First-principles data

Compound & System & Method & Remark & Result \\
\hline
β-Al$_{0.75}$Ga$_{1.25}$O$_3$/β-Ga$_2$O$_3$ heterojunction, (001) orientation, at the in-plane lattice constant of β-Ga$_2$O$_3$ & - & a dielectric-dependent hybrid+SOC & - & electron barrier from the first layer into the second -0.633 eV; theoretical first layer's gap 5.714 eV; theoretical second layer's gap 5.041 eV \\
Cu$_3$Au (111)/1L PbI$_2$ contact & - & r2SCAN+rVV10 & - & unrelaxed work of separation 0.399 J/m²; spacing 3.006 Å; work function of the contact 5.000 eV; change of vacuum level on adding the sheet -0.897 eV \\
GaSb channel with an a-BLaO$_3$ dielectric & - & r2SCAN with hybrid band edges & a learned potential made the glass; this method failed its lab check & electron barrier 3.051 eV; hole barrier 3.205 eV \\
hexagonal GaN (10-10) with a FeSn (0001) overlayer & - & r2SCAN+rVV10 & - & shortest distance across 2.17 Å; interface dipole 0.06 eV \\
bismuth occupying Ge or Si lattice sites at the interface of germanium on (001)-oriented silicon & incorporated dose: 1.69x10^14 at/cm2 & hybrid DFT (HSE06) & - & energy relative to the main interface site (in place of Si, in the interior of Si) -0.02 eV; energy relative to the main interface site (in place of Si, in the third atomic layer of Si) 0.00 eV; energy relative to the main interface site (in place of Si, in the first atomic layer of Si) 0.01 eV; energy relative to the main interface site (in place of Ge, in the interior of Ge) 0.07 eV \\
TiSi (210) contact on BeSiN$_2$ (010) & - & r2SCAN+rVV10 with HSE06 band edges & this method failed a lab check: a barrier's change between two metals on one substrate & electron barrier 3.45 eV; hole barrier 3.05 eV \\
crystalline IrV deposited on a-HfSiO$_4$, with 7 O/nm² at the interface & - & DFT (r2SCAN) & a learned potential made the glass & work function of the parted electrode 5.679 eV; unrelaxed work of separation 1.756 J/m² \\
crystalline HfWC$_2$ deposited on a-ZrO$_2$, with 2 O/nm² at the interface & - & r2SCAN with HSE06 band edges & a learned potential made the glass; doubtful & hole barrier 3.36 eV \\
rhombohedral MoS$_2$ (0001) with a CuInS$_2$ (101) overlayer & - & r2SCAN+rVV10 & - & work of separation 0.26 J/m²; shortest distance across 2.29 Å; interface dipole 0.20 eV \\
CuAl contact to diamond (110) & - & r2SCAN with HSE06 band edges & this method failed its lab check & electron barrier 4.26 eV; hole barrier 1.04 eV \\
LaYO$_3$ (001) with a Cu (110) overlayer & - & r2SCAN+rVV10 & - & shortest distance across 2.02 Å \\
P4/mmm Sr2Nb5O9(001) on Pnnm In4Se3(010) & - & r2SCAN+rVV10 with HSE06 band edges & this method failed a lab check: a barrier's change between two metals on one substrate & electron barrier -0.24 eV; hole barrier 0.87 eV \\
AlP (110)/CuGaS$_2$ (110) stack, fit 4 & - & r2SCAN+rVV10 with HSE06 band edges & this method missed its lab check & valence offset (film less substrate) -0.09 eV; conduction offset (film less substrate) 0.00 eV \\
Ge channel with an a-B$_{0.9}$Al$_{0.1}$O$_{1.5}$ dielectric & - & dielectric-dependent PBE0 & a learned potential made the glass; this method failed its lab check & theoretical insulator gap 10.032 eV \\
RuSb contact to AlGaN$_2$ (0001) & - & DFT (r2SCAN) & - & interface energy 1.67 J/m² \\
C$_{49}$-TiSi$_2$ contact to 3C-SiC (100) & - & r2SCAN with HSE06 band edges & this method failed its lab check & electron barrier 0.45 eV; hole barrier 1.77 eV \\
GaSi deposited on a-HfSiO$_4$ & - & DFT (r2SCAN) & a learned potential made the glass; this method failed a lab check: effective work function on HfO₂ & effective work function 4.184 eV \\
Zr (0001)/ZnF$_2$ (110) & - & r2SCAN+rVV10 with HSE06 band edges & the interface didn't stay intact & electron barrier 0.63 eV \\
ferroelectric orthorhombic HfO$_2$ (100)/Ge$_4$As$_2$Te$_7$ (0001) stack & - & r2SCAN+rVV10 with HSE06 band edges & - & valence offset (film less substrate) -3.38 eV \\
Ni (001)/RuSi (110) & - & r2SCAN+rVV10 & - & spacing 1.78 Å \\
Al$_{0.875}$Ga$_{0.125}$N/Al$_{0.0625}$Ga$_{0.9375}$N heterojunction, (0001) orientation, at the in-plane lattice constant of GaN & - & HSE06+SOC & this method failed a lab check: barrier for holes & hole barrier from the first layer into the second -0.413 eV \\
RuAl (100) with an YF$_3$ (010) overlayer & - & r2SCAN+rVV10 & this method missed its lab check & static permittivity of the film's bulk crystal along the normal 8.93; electronic permittivity of the film's bulk crystal along the normal 2.59 \\
Ca$_2$Ta$_2$O$_7$ (100)/Cu$_2$ZnSnS$_4$ (001) stack & - & r2SCAN+rVV10 with HSE06 band edges & - & valence offset (film less substrate) -1.33 eV; conduction offset (film less substrate) 1.06 eV \\
CaF$_2$ (110) with a Ca$_3$SnO (110) overlayer & - & r2SCAN+rVV10 & - & work of separation 1.04 J/m²; shortest distance across 2.21 Å; interface dipole 1.32 eV \\